chlorine adatom on oxygen-precovered iridium (111) (9.7 × 10¹⁴ O atoms/cm²), lateral cell area: 1.03 nm² | rev-vdW-DF2 (remark: the layer rearranges into a higher form than its reference, and a lower one may exist; the search may have missed a lower arrangement of the layer) | shortest bond from adsorbate Cl to surface Ir: 2.31 Å